Calculated properties

hafnium disilicide [Cmcm], freestanding [001]-oriented nanowire, 1.54 nm in diameter,, Hf14Si28 per period, 42 atoms in total / PBEsol on rescaled r²SCAN geometries (remark: not checked against measurements; partly reconstructed from the ideal cut) / excess energy with respect to bulk at 0 K 0.534 eV/atom / excess energy per unit nominal surface area at 0 K 2.06 J m-2
RuSi [Pm-3m], free-standing 1.86 nm thick (110) film, 9 atomic layers / r²SCAN (remark: not checked against measurements) / excess energy with respect to bulk at 0 K 0.139 eV/atom / excess energy per unit nominal surface area at 0 K 1.67 J m-2
rhenium [P6_3/mmc], freestanding [0001]-oriented nanowire, 0.65 nm in diameter,, 10-atom repeat unit / RPBE on rescaled r²SCAN geometries (remark: not checked against measurements) / excess energy with respect to bulk at 0 K 1.736 eV/atom / excess energy per unit nominal surface area at 0 K 3.01 J m-2
zirconium disilicide [Cmcm], freestanding (001) thin film (t = 0.55 nm), 3-layer slab / r²SCAN (remark: not checked against measurements) / excess energy with respect to bulk at 0 K 0.646 eV/atom / excess energy per unit nominal surface area at 0 K 1.70 J m-2
diplatinum silicide [I4/mmm], freestanding [001]-oriented nanowire, 0.77 nm in diameter,, Pt12Si6 per period, 18 atoms in total / RPBE on rescaled r²SCAN geometries (remark: not checked against measurements; run without spin, though it may be magnetic) / excess energy with respect to bulk at 0 K 0.758 eV/atom / excess energy per unit nominal surface area at 0 K 1.48 J m-2
intermetallic Ni2Al3 [P-3m1], freestanding (10-10) thin film (t = 0.42 nm), atomic layers: 4, termination: Al on both faces / PBEsol on rescaled r²SCAN geometries (remark: not checked against measurements) / excess energy with respect to bulk at 0 K with metallic aluminum as the reference for surplus atoms 0.636 eV/atom / excess energy normalised by nominal surface area (T = 0 K, extra atoms referred to aluminum metal) 1.57 J m-2
intermetallic ScAl [Pm-3m], freestanding (100) thin film (t = 0.84 nm), atomic layers: 5, termination: Al on both faces / r²SCAN (remark: not checked against measurements) / excess energy with respect to bulk at 0 K with metallic aluminum as the reference for surplus atoms 0.348 eV/atom / excess energy normalised by nominal surface area (T = 0 K, extra atoms referred to aluminum metal) 1.23 J m-2
intermetallic Al3Hf [I4/mmm], freestanding (101) thin film (t = 0.45 nm), D0_22, 5-layer slab, both surfaces Al-terminated, cleavage plane 0.90 Å above the next Al plane / RPBE on rescaled r²SCAN geometries (remark: not checked against measurements) / excess energy with respect to bulk at 0 K with metallic aluminum as the reference for surplus atoms 0.687 eV/atom / excess energy normalised by nominal surface area (T = 0 K, extra atoms referred to aluminum metal) 1.41 J m-2
zirconium trialuminide [I4/mmm], freestanding [110]-oriented nanowire, 0.79 nm in diameter,, D0₂₃ structure, repeat unit Al12Zr4 (16 atoms) / RPBE on rescaled r²SCAN geometries (remark: not checked against measurements; run without spin, though it may be magnetic) / excess energy with respect to bulk at 0 K 0.823 eV/atom / excess energy per unit nominal surface area at 0 K 1.47 J m-2
TiSi [Pnma], free-standing 1.36 nm diameter [010] nanowire, 36 atoms per repeat, as Ti18Si18 / RPBE on rescaled r²SCAN geometries (remark: not checked against measurements) / excess energy with respect to bulk at 0 K 0.559 eV/atom / excess energy per unit nominal surface area at 0 K 2.03 J m-2
IrSi [Pnma], free-standing 1.94 nm thick (100) film, 21 atomic layers, both faces Si-terminated and cut 1.00 Å above the next Ir layer / r²SCAN (remark: not checked against measurements) / excess energy with respect to bulk at 0 K 0.250 eV/atom / excess energy per unit nominal surface area at 0 K 2.74 J m-2